Calculated properties

orthorhombic BiB3O6; r²SCAN with the gap of HSE06, with independent particles; highest principal long-wave refractive index 2.01; energy of the single oscillator that stands for its dispersion 9.8 eV